Calculated properties

Compound, Case, Method, Remark, Result
amorphous InGaZnO4, "In atom (neighbours O at 2.13, 2.13, 2.14 and 2.16 Å; H at 1.78 Å; nearest metal Zn at 2.99 Å; 1.78 Å from the defect) at an O vacancy holding two H (charge 0; as two H on metals; the missing O was bonded to 1 In, 1 Ga and 1 Zn; nearest metals Ga at 1.9 Å, Zn at 2.3 Å, In at 2.5 Å, Ga at 2.8 Å and Ga at 3.1 Å)", HSE06 on r2SCAN geometries, "such values missed their lab check, which had only other elements; a learned potential made the glass; includes a lasting rearrangement of the glass", ¹¹⁵In NQCC (C_Q) 284 MHz; EFG asymmetry parameter η 0.69
α-cristobalite SiO2(101) with 4.9 Si-CH3 per nm², "recoil ejection of H from the surface, H knocked outward at 0° to the surface normal, no atom higher, 1 H-C bond to the substrate, 1.63 nm² supercell at 0 K", RPBE on r2SCAN geometries, not checked against measurements, vertical dissociation energy for removing a neutral hydrogen atom at fixed geometry 4.79 eV
F-terminated m-HfO2(-111) (18.3 F nm⁻²), "F atom (bonded to Hf of the surface) of reacted F2 (split into 2 × F (on Hf)), 0.76 nm⁻² coverage", PBEsol ΔSCF on r2SCAN+rVV10 geometries, "not checked against measurements; the surface is metastable, as it has a lower form; other products may be lower", F 1s binding energy shift relative to F bonded to F in gas-phase F2 -4.56 eV